Relaxed structures from a DFT study of these cases:
- an O vacancy with added H near the interface of SiO2 on Si0.75Ge0.25(001) strained to Si
- an O vacancy near the interface of SiO2 on Si0.75Ge0.25(001) strained to Si

They can include metastable forms and reference structures, such as a clean host or a free molecule. Learned potentials proposed many of the starting structures, and made any amorphous part.

A periodic cell (Ge20H7O68Si113, net moment 1 μB), relaxed in r2SCAN:
208
Lattice="10.8886 0 0 0 10.8886 0 0.5327 0.1803 30.2467" pbc="T T T"
O 2.826 8.209 0.143
O 8.343 2.718 0.238
Si 4.407 4.133 0.62
Si 1.669 7.113 0.588
Si 3.946 9.332 0.622
Si 1.287 1.304 0.702
Si 7.259 1.579 0.75
Si 9.156 9.119 0.732
Si 9.454 3.792 0.827
Si 7.463 7.393 0.751
Si 2.821 5.427 1.842
Si 5.591 8.216 1.937
Si 2.828 0.051 1.96
Si 5.689 2.785 2.037
Si 8.33 5.537 1.958
Si 0.105 8.214 1.958
Si 8.3 10.862 2.083
Si 0.055 2.624 2.176
Si 4.222 1.416 3.313
Si 1.511 4.084 3.317
Si 4.215 6.786 3.255
Si 1.479 9.563 3.338
Si 7.008 4.16 3.389
Si 9.71 6.817 3.369
Si 6.863 9.563 3.402
Si 9.621 1.288 3.513
Si 2.886 2.769 4.706
Ge 5.544 5.454 4.741
Si 2.88 8.181 4.65
Si 8.307 8.197 4.707
Ge 5.516 0.034 4.782
Si 8.318 2.765 4.775
Ge 0.148 5.423 4.758
Ge 0.132 10.83 4.837
Ge 1.53 1.402 6.148
Ge 1.546 6.843 6.13
Ge 6.956 6.847 6.143
Si 4.165 9.509 6.137
Ge 6.939 1.419 6.175
Si 4.2 4.085 6.157
Si 9.671 4.067 6.177
Si 9.62 9.485 6.191
Si 8.313 5.436 7.523
Si 2.878 5.453 7.542
Si 5.553 8.2 7.527
Si 11.014 8.16 7.535
Si 2.854 10.879 7.533
Si 8.301 10.892 7.547
Si 0.136 2.731 7.556
Si 5.556 2.762 7.554
Si 4.195 1.381 8.879
Si 9.648 1.375 8.919
Si 1.523 4.073 8.897
Si 6.957 4.092 8.903
Si 4.215 6.836 8.913
Si 9.663 6.795 8.888
Si 1.489 9.519 8.894
Si 6.926 9.539 8.897
Si 8.303 8.165 10.226
Si 2.892 2.743 10.276
Si 8.306 2.75 10.294
Ge 5.581 5.446 10.301
Ge 11.014 5.404 10.282
Si 2.862 8.203 10.284
Ge 5.533 10.906 10.282
Ge 11.004 10.864 10.302
Ge 1.543 1.377 11.688
Ge 6.902 1.418 11.71
Si 4.228 4.07 11.703
Si 9.657 4.065 11.713
Ge 1.531 6.789 11.685
Ge 6.984 6.84 11.712
Si 9.604 9.475 11.652
Si 4.178 9.559 11.704
Si 10.946 8.101 13.01
Si 5.567 8.23 13.037
Si 8.231 10.825 12.997
Si 11.04 2.719 13.056
Si 2.926 5.428 13.09
Si 8.335 5.433 13.111
Si 2.873 10.91 13.144
Si 5.546 2.782 13.172
Si 9.615 1.283 14.264
Si 1.434 9.429 14.311
Si 1.556 4.053 14.419
Si 4.296 6.854 14.419
Si 6.986 4.123 14.524
Si 9.653 6.802 14.505
Si 6.888 9.547 14.458
Si 4.198 1.425 14.578
Si 10.91 10.739 15.59
Si 8.385 2.648 15.717
Si 2.822 8.162 15.696
Ge 11.093 5.411 15.827
Si 8.287 8.227 15.813
Ge 5.798 5.689 15.924
Ge 5.594 10.947 15.95
Si 3.025 2.971 15.952
O 1.078 0.875 16.313
Si 10.085 3.613 16.995
Si 4.179 4.566 17.135
Si 1.813 6.596 17.114
Si 3.963 9.616 17.097
Si 9.438 9.757 17.11
Si 7.329 1.188 17.208
O 2.308 2.623 17.449
Si 0.811 1.991 17.457
Ge 6.967 7.179 17.502
O 3.013 5.623 17.657
O 8.398 10.912 17.658
H 3.031 10.52 17.826
H 9.657 3.99 18.356
O 1.126 7.259 18.428
O 6.915 2.045 18.535
O 10.016 9.003 18.452
Si 5.354 8.551 18.589
O 0.362 1.191 18.792
O 7.605 4.557 19.213
O 9.631 6.464 19.233
Si 10.674 7.713 19.19
Si 8.043 6.113 19.406
O 5.988 9.832 19.425
Si 6.945 3.161 19.714
O 4.746 7.538 19.74
O 5.41 3.393 20.21
Si 10.893 1.199 20.362
O 9.301 1.003 20.636
O 11.124 8.157 20.677
O 4.747 0.897 20.815
O 0.475 2.622 20.946
H 7.709 2.682 20.858
Si 5.625 10.439 20.888
O 7.728 6.493 20.969
O 0.724 10.795 21.038
O 3.059 2.854 21.234
Si 4.601 2.449 21.26
Si 4.502 7.732 21.333
O 1.531 4.975 21.605
O 7.021 10.789 21.61
O 2.993 7.268 21.676
O 4.775 9.3 21.682
Si 10.976 9.433 21.654
Si 8.587 0.15 21.827
Si 1.629 3.351 21.805
O 9.38 9.631 21.902
O 5.496 6.821 22.219
Si 6.988 6.24 22.393
Si 2.303 6.071 22.515
O 5.246 2.637 22.739
O 6.963 4.655 22.764
O 0.829 9.162 23.054
O 8.772 0.926 23.225
O 1.367 2.898 23.329
O 3.464 5.244 23.284
O 7.671 7.029 23.627
Si 6.197 3.546 23.68
O 1.347 6.676 23.663
H 1.86 3.303 24.05
Si 0.673 8.039 24.202
O 7.198 2.576 24.495
O 10.02 7.727 24.466
Si 8.09 1.235 24.651
O 5.323 4.328 24.799
Si 3.923 5.124 24.823
Si 8.577 7.254 24.947
O 7.183 10.846 25.118
O 2.746 4.238 25.513
O 4.087 6.578 25.502
O 1.341 8.56 25.558
O 9.299 1.512 25.688
O 8.694 5.848 25.76
O 7.994 8.428 25.907
O 5.463 8.844 25.903
H 2.808 10.575 26.029
Si 6.892 9.599 26.125
O 0.76 2.72 26.36
Si 4.573 7.67 26.602
Si 2.152 9.423 26.658
Si 10.153 2.262 26.829
Si 2.035 3.6 26.818
O 9.366 3.636 27.205
Si 8.971 5.212 27.225
O 3.284 8.403 27.257
O 3.118 2.653 27.548
O 5.297 4.178 27.623
O 6.917 10.222 27.626
O 5.435 6.853 27.713
O 1.629 4.816 27.792
O 1.127 9.968 27.79
O 10.186 6.058 27.917
O 10.344 1.183 28.032
O 5.365 1.474 27.956
O 7.615 5.364 28.082
Si 4.568 2.852 28.228
Si 6.027 5.467 28.313
Si 6.153 0.264 28.707
Si 0.586 5.559 28.775
Si 11.029 10.791 28.774
O 9.926 9.771 29.398
O 1.39 6.76 29.498
O 5.111 10.222 29.529
H 7.709 7.341 29.563
O 7.226 0.967 29.683
O 4.422 3.15 29.815
O 10.926 4.48 29.838
O 5.744 5.403 29.915
H 2.362 2.442 29.982
O 0.948 0.404 30.077

A periodic cell (Ge20H7O68Si113, charge -1), relaxed in r2SCAN:
208
Lattice="10.8886 0 0 0 10.8886 0 0.5327 0.1803 30.2467" pbc="T T T"
O 8.318 2.702 0.244
O 2.803 8.191 0.154
Si 4.379 4.11 0.639
Si 1.653 7.091 0.606
Si 3.917 9.319 0.638
Si 1.267 1.271 0.709
Si 7.438 7.37 0.746
Si 9.129 9.098 0.724
Si 7.232 1.571 0.771
Si 9.438 3.767 0.837
Si 2.796 5.404 1.854
Si 5.565 8.191 1.935
Si 2.798 0.025 1.98
Si 8.303 5.512 1.956
Si 0.073 8.189 1.957
Si 5.653 2.758 2.055
Si 8.27 10.835 2.083
Si 10.917 2.588 2.182
Si 4.191 1.385 3.329
Si 1.481 4.052 3.319
Si 4.187 6.762 3.258
Si 1.442 9.533 3.345
Si 6.975 4.138 3.393
Si 9.678 6.79 3.37
Si 6.835 9.534 3.403
Si 9.591 1.253 3.515
Si 2.848 2.737 4.713
Ge 5.503 5.425 4.744
Si 2.843 8.148 4.651
Si 8.269 8.162 4.709
Si 8.282 2.728 4.771
Ge 0.112 5.388 4.756
Ge 0.093 10.793 4.844
Ge 5.484 10.885 4.788
Ge 1.49 1.369 6.149
Ge 1.509 6.807 6.128
Ge 6.911 6.815 6.144
Si 4.126 9.471 6.137
Ge 6.906 1.382 6.176
Si 9.632 4.028 6.171
Si 4.159 4.051 6.161
Si 9.579 9.446 6.195
Si 5.515 2.721 7.549
Si 2.83 5.415 7.548
Si 8.26 5.386 7.509
Si 10.969 8.114 7.534
Si 5.508 8.163 7.532
Si 2.813 10.841 7.526
Si 10.979 2.692 7.556
Si 8.258 10.85 7.552
Si 4.162 1.333 8.869
Si 9.602 1.335 8.921
Si 1.467 4.033 8.9
Si 6.91 4.045 8.904
Si 9.603 6.738 8.866
Si 4.173 6.792 8.916
Si 1.446 9.48 8.88
Si 6.882 9.499 8.906
Si 8.252 8.096 10.215
Si 2.865 2.704 10.252
Si 8.244 2.692 10.302
Ge 10.919 5.345 10.274
Ge 5.543 5.401 10.304
Si 2.808 8.163 10.27
Ge 10.96 10.819 10.293
Ge 5.484 10.861 10.294
Ge 1.445 6.744 11.627
Si 9.548 9.418 11.622
Ge 1.515 1.343 11.651
Ge 6.843 1.377 11.745
Si 4.172 4.034 11.697
Si 9.56 4.011 11.735
Ge 6.927 6.803 11.731
Si 4.144 9.49 11.705
Si 10.996 2.661 13.016
Si 2.875 5.449 13.017
Si 10.9 8.063 12.98
Si 8.162 10.719 12.984
Si 5.448 8.102 13.075
Si 2.837 10.869 13.105
Si 5.492 2.775 13.21
Si 8.233 5.377 13.166
Si 9.646 1.123 14.184
Si 1.505 4.056 14.316
Si 1.458 9.345 14.263
Si 4.378 6.552 14.446
Si 9.61 6.756 14.475
Si 6.81 9.44 14.461
Si 4.154 1.369 14.56
Si 6.938 4.044 14.654
Si 2.92 8.045 15.525
Si 8.423 2.502 15.579
Si 10.902 10.584 15.55
Si 2.962 2.977 15.831
Ge 11.078 5.399 15.781
Si 8.192 8.076 15.824
Ge 5.574 10.909 15.953
O 1.01 0.725 16.338
Si 10.052 3.557 16.852
Ge 6.267 4.879 16.88
Si 1.815 6.653 17.007
Si 4.01 9.446 17.034
Si 9.394 9.621 17.055
Si 7.394 1.127 17.157
Si 4.023 4.494 17.208
O 2.223 2.585 17.304
Si 0.743 1.937 17.372
O 2.977 5.689 17.61
O 8.408 10.814 17.606
Ge 7.118 7.005 17.698
H 3.056 10.28 17.823
H 9.561 3.928 18.189
O 1.204 7.398 18.319
H 4.07 3.679 18.437
O 9.974 8.946 18.437
O 7.161 2.008 18.53
Si 5.434 8.456 18.58
O 11.197 1.238 18.769
Si 6.844 3.582 18.884
Si 10.809 7.782 19.19
O 6.025 9.823 19.33
O 9.902 6.458 19.438
O 8.041 4.47 19.608
Si 8.326 6.084 19.613
O 4.799 7.552 19.804
O 5.746 3.468 20.098
Si 10.962 1.392 20.349
O 4.831 1.003 20.633
O 0.448 8.358 20.608
O 9.382 1.327 20.748
O 0.705 2.805 20.777
Si 5.708 10.54 20.75
O 3.311 3.101 21.04
Si 4.827 2.569 21.07
O 7.92 6.579 21.122
O 0.783 11.002 21.073
Si 4.618 7.852 21.383
O 7.096 10.964 21.446
O 1.691 5.13 21.538
Si 1.867 3.502 21.647
O 4.91 9.432 21.648
Si 11.044 9.599 21.591
O 9.429 9.769 21.695
Si 8.643 0.296 21.764
O 3.107 7.454 21.792
O 5.614 6.941 22.273
Si 2.379 6.213 22.52
Si 7.094 6.332 22.487
O 5.406 2.703 22.588
O 7.044 4.76 22.893
O 0.765 9.294 23.048
O 1.63 2.941 23.144
O 8.775 0.866 23.266
O 3.504 5.361 23.316
O 1.338 6.788 23.609
Si 6.246 3.571 23.657
O 7.751 7.145 23.722
H 2.051 3.35 23.907
Si 0.711 8.159 24.187
O 7.208 2.57 24.488
O 10.1 7.83 24.628
Si 8.078 1.218 24.665
O 5.287 4.249 24.781
Si 3.939 5.124 24.841
Si 8.647 7.323 25.046
O 7.16 10.845 25.154
O 2.724 4.254 25.488
O 1.508 8.694 25.468
O 4.136 6.539 25.583
O 9.277 1.497 25.717
O 8.739 5.885 25.805
O 5.483 8.822 25.938
O 8.032 8.465 26.025
Si 6.894 9.607 26.176
H 2.923 10.658 26.211
O 0.748 2.703 26.322
Si 4.594 7.66 26.658
Si 2.216 9.467 26.693
Si 10.152 2.253 26.833
Si 2.011 3.6 26.784
O 9.384 3.637 27.216
Si 8.975 5.21 27.257
O 3.299 8.396 27.298
O 3.096 2.663 27.525
O 5.267 4.195 27.634
O 6.887 10.238 27.668
O 1.583 4.802 27.766
O 5.454 6.867 27.789
O 1.104 9.935 27.778
O 10.364 1.181 28.04
O 5.331 1.484 27.966
O 10.162 6.058 27.987
O 7.603 5.327 28.091
Si 4.534 2.864 28.228
Si 6.023 5.457 28.349
Si 6.107 0.278 28.733
Si 0.578 5.531 28.797
Si 11.021 10.768 28.773
O 9.904 9.759 29.39
O 1.401 6.723 29.507
O 5.059 10.236 29.545
H 7.681 7.323 29.558
O 7.181 0.979 29.703
O 4.374 3.156 29.813
O 10.934 4.44 29.856
O 5.752 5.367 29.949
H 2.337 2.404 29.982
O 0.948 0.357 30.078

A periodic cell (Ge20H7O68Si113, charge +1), relaxed in r2SCAN:
208
Lattice="10.8886 0 0 0 10.8886 0 0.5327 0.1803 30.2467" pbc="T T T"
O 8.344 2.707 0.246
O 2.831 8.197 0.15
Si 4.414 4.119 0.619
Si 1.671 7.103 0.59
Si 3.953 9.318 0.624
Si 1.295 1.284 0.703
Si 9.159 9.104 0.746
Si 7.264 1.562 0.75
Si 9.456 3.781 0.831
Si 7.469 7.378 0.761
Si 2.828 5.416 1.841
Si 5.597 8.204 1.942
Si 2.84 0.04 1.964
Si 5.696 2.772 2.038
Si 8.337 5.524 1.968
Si 0.114 8.204 1.966
Si 8.307 10.852 2.091
Si 0.064 2.612 2.174
Si 4.232 1.406 3.316
Si 1.52 4.073 3.316
Si 4.221 6.774 3.257
Si 1.489 9.554 3.343
Si 7.014 4.148 3.393
Si 9.719 6.807 3.375
Si 6.87 9.553 3.406
Si 9.63 1.28 3.515
Si 2.897 2.762 4.708
Ge 5.552 5.446 4.742
Si 2.89 8.172 4.654
Si 8.318 8.191 4.708
Si 8.329 2.757 4.778
Ge 0.161 5.413 4.76
Ge 0.142 10.824 4.84
Ge 5.526 10.915 4.784
Ge 1.541 1.398 6.149
Ge 1.557 6.833 6.133
Ge 6.966 6.842 6.141
Si 4.177 9.502 6.138
Ge 6.95 1.409 6.175
Si 4.214 4.077 6.16
Si 9.683 4.061 6.178
Si 9.63 9.479 6.193
Si 2.893 5.446 7.545
Si 8.326 5.435 7.519
Si 0.138 8.154 7.535
Si 5.569 8.197 7.528
Si 2.866 10.874 7.53
Si 0.149 2.729 7.559
Si 5.571 2.754 7.556
Si 8.314 10.889 7.55
Si 4.206 1.375 8.878
Si 9.663 1.374 8.92
Si 1.539 4.068 8.902
Si 6.977 4.087 8.899
Si 4.232 6.834 8.912
Si 9.673 6.793 8.887
Si 1.502 9.516 8.89
Si 6.94 9.536 8.903
Si 8.322 8.167 10.231
Si 2.9 2.727 10.282
Si 8.333 2.76 10.296
Ge 5.6 5.438 10.293
Ge 11.033 5.41 10.277
Si 2.877 8.203 10.278
Ge 5.544 10.906 10.282
Ge 11.02 10.861 10.299
Ge 1.555 1.356 11.703
Ge 6.917 1.429 11.695
Si 4.239 4.069 11.692
Si 9.702 4.065 11.718
Ge 1.536 6.807 11.682
Ge 7.004 6.827 11.705
Si 9.625 9.48 11.657
Si 4.183 9.561 11.702
Si 10.976 8.126 13.032
Si 5.576 8.22 13.013
Si 8.249 10.844 12.979
Si 11.071 2.709 13.079
Si 2.917 5.418 13.066
Si 8.396 5.453 13.105
Si 5.556 2.788 13.159
Si 2.87 10.884 13.17
Si 9.626 1.284 14.275
Si 1.585 4.061 14.443
Si 4.234 6.88 14.383
Si 1.439 9.418 14.4
Si 6.908 9.541 14.405
Si 7.046 4.109 14.478
Si 9.709 6.82 14.531
Si 4.224 1.404 14.562
Si 10.931 10.799 15.649
Si 8.402 2.648 15.736
Ge 5.985 5.915 15.696
Si 2.821 8.113 15.79
Si 8.36 8.32 15.777
Ge 11.133 5.407 15.873
Ge 5.605 10.897 15.893
Si 3.071 2.949 15.953
O 1.092 0.999 16.305
Si 10.06 3.653 17.043
H 5.365 5.152 16.965
Si 3.962 9.641 17.104
Si 7.248 1.197 17.163
Si 1.868 6.503 17.235
Si 9.432 9.848 17.162
Si 0.81 2.063 17.5
O 2.341 2.679 17.495
Si 4.152 4.329 17.467
Ge 7.001 7.336 17.466
O 8.344 10.975 17.718
O 3.074 5.522 17.837
H 3.014 10.582 17.763
O 6.561 2.114 18.352
H 9.567 4.012 18.388
O 9.983 8.969 18.435
O 1.088 7.175 18.494
Si 5.349 8.622 18.615
O 11.209 1.229 18.793
Si 6.004 3.535 18.931
O 7.255 4.598 18.985
O 9.533 6.409 19.158
Si 10.595 7.655 19.188
Si 7.928 6.073 19.325
O 5.976 9.887 19.463
O 4.804 7.543 19.735
Si 10.827 1.241 20.369
O 5.437 3.335 20.414
O 9.226 1.134 20.665
O 10.987 8.121 20.682
O 4.63 0.857 20.885
O 0.479 2.64 20.942
O 7.689 6.325 20.916
Si 5.593 10.456 20.942
O 0.616 10.786 20.983
O 3.039 2.855 21.342
Si 4.537 7.7 21.342
Si 4.564 2.388 21.404
O 1.521 4.99 21.61
O 3.018 7.247 21.642
Si 10.863 9.435 21.624
O 6.959 10.916 21.645
O 4.819 9.257 21.719
Si 8.533 0.238 21.844
O 9.273 9.686 21.846
Si 1.592 3.371 21.853
O 5.514 6.756 22.203
Si 6.993 6.135 22.381
Si 2.305 6.083 22.517
O 6.944 4.565 22.794
O 5.215 2.546 22.87
O 0.731 9.185 23.015
O 8.762 0.958 23.261
O 3.449 5.243 23.296
O 1.26 2.943 23.366
O 1.358 6.729 23.642
O 7.725 6.951 23.568
Si 6.181 3.5 23.761
H 1.752 3.325 24.103
Si 0.654 8.076 24.187
O 10.019 7.721 24.493
O 7.184 2.556 24.596
Si 8.088 1.216 24.705
O 5.302 4.331 24.835
Si 3.897 5.119 24.841
Si 8.574 7.208 24.927
O 7.188 10.808 25.125
O 2.716 4.228 25.517
O 4.057 6.574 25.511
O 1.354 8.641 25.505
O 9.304 1.471 25.735
O 8.701 5.806 25.743
O 7.941 8.366 25.874
O 5.428 8.84 25.921
Si 6.876 9.563 26.129
H 2.84 10.604 26.091
O 0.755 2.705 26.392
Si 4.542 7.66 26.618
Si 2.149 9.444 26.663
Si 2.035 3.584 26.838
Si 10.149 2.247 26.867
O 9.351 3.618 27.225
Si 8.971 5.198 27.223
O 3.245 8.386 27.264
O 3.133 2.638 27.546
O 5.312 4.16 27.631
O 6.925 10.188 27.63
O 5.407 6.839 27.725
O 1.645 4.799 27.818
O 1.103 9.963 27.785
O 10.194 6.041 27.903
O 5.38 1.455 27.961
O 10.342 1.186 28.084
O 7.614 5.383 28.073
Si 4.582 2.833 28.231
Si 6.026 5.46 28.315
Si 6.165 0.241 28.707
Si 0.586 5.55 28.778
Si 11.025 10.777 28.794
O 9.923 9.754 29.414
O 1.383 6.755 29.506
O 5.118 10.204 29.532
H 7.718 7.326 29.573
O 7.237 0.941 29.688
O 4.428 3.132 29.819
O 10.919 4.478 29.843
O 5.753 5.389 29.92
H 2.362 2.413 29.97
O 0.959 0.364 30.099

A periodic cell (Ge20H7O68Si113, charge +1), relaxed in r2SCAN:
208
Lattice="10.8886 0 0 0 10.8886 0 0.5327 0.1803 30.2467" pbc="T T T"
O 2.836 8.186 0.145
O 8.358 2.695 0.249
Si 1.677 7.099 0.598
Si 3.956 9.31 0.615
Si 1.285 1.267 0.722
Si 4.41 4.124 0.655
Si 7.465 7.353 0.741
Si 9.146 9.085 0.722
Si 7.267 1.565 0.762
Si 9.473 3.761 0.839
Si 2.815 5.408 1.85
Si 5.593 8.177 1.923
Si 2.835 0.013 1.96
Si 5.691 2.752 2.044
Si 8.332 5.501 1.953
Si 0.099 8.187 1.95
Si 8.297 10.825 2.076
Si 0.068 2.595 2.191
Si 4.215 6.749 3.246
Si 4.228 1.373 3.306
Si 1.516 4.054 3.318
Si 1.479 9.521 3.328
Si 7.013 4.118 3.383
Si 9.712 6.778 3.357
Si 6.863 9.519 3.388
Si 9.626 1.239 3.501
Si 2.873 8.131 4.635
Si 2.884 2.72 4.688
Ge 0.141 5.377 4.748
Ge 5.528 5.393 4.719
Si 8.299 8.145 4.688
Si 8.316 2.709 4.758
Ge 0.125 10.774 4.824
Ge 5.511 10.868 4.766
Ge 1.528 1.35 6.114
Si 4.193 4.018 6.144
Ge 1.542 6.789 6.113
Ge 6.939 6.779 6.101
Si 4.159 9.45 6.113
Ge 6.938 1.355 6.152
Si 9.666 4.008 6.152
Si 9.613 9.424 6.17
Si 5.544 2.68 7.531
Si 11.016 2.662 7.519
Si 2.861 5.383 7.52
Si 8.283 5.364 7.476
Si 5.538 8.117 7.484
Si 10.999 8.093 7.511
Si 2.838 10.817 7.492
Si 8.288 10.82 7.524
Si 4.188 1.283 8.848
Si 9.62 6.721 8.832
Si 6.917 9.431 8.848
Si 9.649 1.302 8.878
Si 1.496 4.001 8.865
Si 6.946 4.01 8.865
Si 4.203 6.761 8.879
Si 1.474 9.465 8.85
Si 2.877 2.657 10.216
Si 8.293 2.654 10.243
Ge 10.927 5.311 10.216
Si 2.826 8.128 10.222
Si 8.294 8.085 10.203
Ge 5.502 10.745 10.226
Ge 5.583 5.372 10.257
Ge 10.986 10.786 10.274
Ge 6.923 1.228 11.589
Ge 1.537 1.298 11.638
Si 4.217 3.984 11.617
Ge 1.406 6.755 11.559
Si 9.595 9.391 11.637
Si 9.601 3.978 11.688
Ge 6.991 6.747 11.692
Si 4.157 9.41 11.684
Si 2.797 5.379 12.86
Si 5.571 2.586 12.968
Si 11.008 2.633 12.989
Si 10.903 8.028 13.027
Si 5.548 8.07 13.046
Si 8.226 10.704 12.999
Si 8.312 5.352 13.137
Si 2.846 10.791 13.074
Si 9.638 1.191 14.235
Si 1.501 4.053 14.257
Si 4.136 6.66 14.28
Si 1.415 9.367 14.313
Si 4.221 1.298 14.412
Si 6.95 3.878 14.376
Si 6.861 9.412 14.464
Si 9.65 6.713 14.577
Ge 4.961 4.671 15.418
Si 3.133 3.023 15.581
Si 10.927 10.705 15.621
Si 8.456 2.596 15.674
Si 2.873 8.118 15.652
Ge 0.355 5.397 15.864
Si 8.164 8.052 15.906
Ge 5.611 10.919 15.882
O 1.119 0.809 16.37
Si 10.184 3.587 16.942
Si 7.343 1.172 17.136
O 2.525 2.768 17.133
Si 4.008 9.601 17.054
Si 9.375 9.693 17.111
Si 1.998 6.634 17.201
Si 1.032 2.078 17.375
Si 4.981 5.732 17.43
H 3 10.484 17.702
O 8.361 10.882 17.677
O 3.411 5.967 17.84
Ge 6.891 7.22 17.859
H 9.725 3.933 18.302
O 6.855 2.123 18.413
H 5.518 4.322 18.379
O 10.059 8.995 18.427
O 1.205 7.258 18.473
Si 5.338 8.751 18.742
O 0.68 1.447 18.83
Si 6.57 3.489 19.199
Si 10.751 7.756 19.217
O 9.718 6.493 19.284
O 7.807 4.506 19.361
O 5.856 10.103 19.503
Si 8.169 6.104 19.584
O 4.71 7.762 19.896
Si 11.063 1.423 20.369
O 9.444 1.331 20.641
O 5.789 3.253 20.554
O 11.179 8.296 20.673
O 0.672 2.82 20.979
Si 5.68 10.608 21.036
O 0.791 10.949 21.022
O 4.632 0.94 21.12
O 3.261 3.159 21.237
O 7.923 6.419 21.15
O 7.113 0.269 21.497
Si 4.692 2.506 21.501
Si 4.64 7.858 21.517
Si 11.001 9.597 21.625
O 1.656 5.185 21.668
Si 8.684 0.428 21.779
Si 1.805 3.562 21.845
O 9.402 9.863 21.772
O 3.124 7.489 21.919
O 5.105 9.367 21.915
O 5.612 6.788 22.223
Si 7.091 6.223 22.535
Si 2.393 6.244 22.653
O 7.051 4.652 22.94
O 5.225 2.706 23.004
O 0.775 9.297 23.054
O 8.816 1.088 23.242
O 1.574 3.025 23.341
O 3.524 5.361 23.403
O 1.376 6.828 23.748
O 7.726 7.089 23.73
Si 6.25 3.599 23.89
H 2.035 3.409 24.096
Si 0.696 8.206 24.245
O 10.061 7.862 24.573
Si 8.139 1.25 24.703
O 7.223 2.59 24.681
Si 3.956 5.189 24.946
O 5.393 4.457 24.957
Si 8.643 7.306 25.047
O 7.257 10.814 25.084
O 1.429 8.787 25.536
O 2.788 4.238 25.557
O 4.046 6.637 25.63
O 9.348 1.468 25.745
O 8.783 5.872 25.796
O 5.491 8.864 25.938
O 8.019 8.434 26.026
Si 6.923 9.62 26.151
H 2.899 10.738 26.186
O 0.768 2.72 26.373
Si 4.584 7.736 26.693
Si 2.211 9.559 26.721
Si 2.033 3.603 26.845
Si 10.173 2.264 26.878
O 9.373 3.636 27.227
Si 8.976 5.211 27.264
O 3.309 8.508 27.325
O 3.094 2.652 27.596
O 6.928 10.291 27.623
O 5.234 4.221 27.675
O 1.607 4.834 27.784
O 5.434 6.902 27.803
O 1.142 10.027 27.84
O 5.355 1.506 27.988
O 10.156 6.055 28.009
O 10.36 1.221 28.109
O 7.584 5.352 28.059
Si 4.542 2.87 28.272
Si 6.011 5.487 28.356
Si 6.145 0.289 28.72
Si 0.586 5.548 28.808
Si 11.012 10.8 28.826
O 9.904 9.749 29.389
O 1.401 6.749 29.511
O 5.116 10.216 29.526
H 7.716 7.302 29.553
O 7.224 0.971 29.697
H 2.345 2.356 29.95
O 4.394 3.151 29.859
O 10.972 4.444 29.868
O 5.768 5.389 29.962
O 0.885 0.359 30.175
